ordered Mg0.75Zn0.25Te in P-43m
functional: hybrid DFT (HSE06)
remark: doubtful: it includes the strain energy of another functional's geometry
excess enthalpy over a mechanical mixture of F-43m ZnTe and F-43m MgTe: 8.468 meV atom⁻¹